First-principles data

Calculations on Ba₂Pd₆ZnAs (space group C2/m, monoclinic) with r²SCAN yield a cell volume per atom of 21.9 Å^3/atom. With r²SCAN, we obtain for FeNi₃ (space group R3̄m, rhombohedral) a formation enthalpy of -0.01 eV atom⁻¹. With r2SCAN+rVV10, we obtain for C₁₄H₁₅N₃ (space group Cc, monoclinic) a formation enthalpy of -0.04 eV atom⁻¹. Calculations on Cs₂NaC₆N₉ (space group P6₃/m, hexagonal) with r²SCAN yield an in-plane (ab) electron effective mass of 0.80 m₀ and an effective electron mass in the c direction of 0.88 m₀.